{"formula": "HfZrS2Se2", "case": "sheet, +0.75% biaxial strain in its plane", "xc": "GGA-PBE", "energy relative to the unstrained structure [meV per atom]": 1.155, "average in-plane stress (tensile positive) [N/m]": 0.620}
{"formula": "ZrNb₅CN₅", "sg": "P4mm", "xc": "GGA-PBEsol", "V/N [A^3/atom]": 10.8}
{"formula": "Sc₂Ge₂Te₅", "sg": "P3̄m1", "case": "-2.25% (0001) biaxial strain", "xc": "HSE", "computed bandgap energy [eV]": 0.72}
{"formula": "BaAl2ZrO6", "sg": "P4/mmm", "xc": "SCAN", "hole eff. mass (directional harmonic avg.) [m₀]": 1.954}
{"formula": "Pb2ZrTiO6", "sg": "P4/mmm", "xc": "GGA-PBEsol", "hole eff. mass (directional harmonic avg.) [m₀]": 0.427}
{"formula": "ordered Ge₀.₅Si₀.₅O₂", "sg": "P2₁", "xc": "GGA-PBEsol", "ΔEf [eV per atom]": -2.28}
{"formula": "ordered Hf₀.₅Zr₀.₅O₂", "sg": "I4̄m2", "xc": "PET-OMat-S (machine-learned potential)", "V/N [A^3/atom]": 14.4}
{"formula": "B₆N₅P", "sg": "R32", "xc": "rev-vdW-DF2", "a-axis lattice constant [Å]": 4.570, "lattice parameter c [Å]": 20.34, "ρ [g cm⁻³]": 2.246, "avg. NN distance rNN [Å]": 1.500}
{"formula": "GeZr2O6", "sg": "C222", "xc": "MACE-MPA-0+D3(BJ) (machine-learned potential)", "V/N [A^3/atom]": 22.8}
{"formula": "ScIn₂GaN₄", "sg": "Cm", "case": "5 GPa", "xc": "revTPSS", "effective mass of electrons [m₀]": 0.13}
{"formula": "Sn3S2Se", "sg": "P-3m1", "xc": "WC", "remark": "doubtful: it includes the strain energy of another functional's geometry", "ΔEf [eV per atom]": -0.44}
{"formula": "ordered Hf₀.₅Ti₀.₅O₂", "sg": "R3̄m", "xc": "RPBE+U", "computed smallest valence-to-conduction band gap at the same k-point [eV]": 2.338}
{"formula": "delta-WN", "sg": "P6̄m2", "expt.": "formation enthalpy -24.5 kJ/mol (δ, WC-type, 298 K)", "xc": "GGA-PBE", "ΔEf [eV per atom]": -0.27}
{"formula": "Na₆BiSbO₈", "sg": "P2", "xc": "MACE-MPA-0 (machine-learned potential)", "ΔEf [eV per atom]": -1.65}
{"formula": "GaSe", "case": "isolated sheet", "xc": "HSE06@PBE", "computed smallest valence-to-conduction band gap at the same k-point [eV]": 2.689}
{"formula": "CuAu-ordered GaSb₀.₅As₀.₅", "case": "-0.8% (110) biaxial strain", "expt.": "unstrained GaSb0.5As0.5 (alloy, F-43m): band gap 0.81 eV", "xc": "GGA-PBE", "computed bandgap energy [eV]": 0.00}
{"formula": "InNbO₄", "sg": "Cmmm", "case": "15 GPa", "xc": "HSE06@PBE", "computed smallest valence-to-conduction band gap at the same k-point [eV]": 4.304}
{"formula": "Sn3SiO8", "sg": "R-3", "xc": "MACE-MPA-0 (machine-learned potential)", "G_VRH [GPa]": 113.5, "modulus of elasticity (Hill average) [GPa]": 293.1, "second-order elastic constant C11 [GPa]": 417.9, "second-order elastic constant C12 [GPa]": 174.2, "second-order elastic constant C13 [GPa]": 119.1, "second-order elastic constant C33 [GPa]": 440.3}
{"formula": "BeZnSeTe", "sg": "P3m1", "case": "(0001)-plane biaxial strain: +1.5%, cell clamped out of plane", "xc": "GGA-PBE", "remark": "without LO-TO splitting", "top zone-centre optical mode [1/cm]": 481}
{"formula": "ordered Mg₀.₅Cd₀.₅S", "sg": "P3m1", "case": "2 GPa", "xc": "LDA", "a-axis lattice constant [Å]": 3.991, "lattice parameter c [Å]": 6.440, "ρ [g cm⁻³]": 3.754, "avg. NN distance rNN [Å]": 2.418, "minimum distance from Cd to its nearest neighbors [Å]": 2.462, "maximum distance from Cd to its first-shell neighbors [Å]": 2.472}
{"formula": "PtPdSi₂", "sg": "Pmn2₁", "case": "+0.8% [100] uniaxial strain", "xc": "GGA-PBEsol", "a-axis lattice constant [Å]": 3.567, "lattice constant b [Å]": 5.537, "lattice parameter c [Å]": 5.972, "ρ [g cm⁻³]": 10.07, "avg. NN distance rNN [Å]": 2.423, "minimum distance from Pd to its nearest neighbors [Å]": 2.414}
{"formula": "ZrMoP₂", "sg": "Imm2", "case": "+0.5% [001] uniaxial strain", "xc": "PBE+rVV10L", "V/N [A^3/atom]": 16.4}
{"formula": "AlB₃N₄", "sg": "Imm2", "xc": "PBE+D3(BJ)", "computed bandgap energy [eV]": 2.31}
{"formula": "TiAlNb₅Ru₇", "sg": "Amm2", "case": "+3% [010] uniaxial strain", "xc": "GGA-PBE", "a-axis lattice constant [Å]": 3.070, "lattice constant b [Å]": 4.552, "lattice parameter c [Å]": 31.29, "ρ [g cm⁻³]": 9.467, "avg. NN distance rNN [Å]": 2.660, "minimum distance from Nb to its nearest neighbors [Å]": 2.624}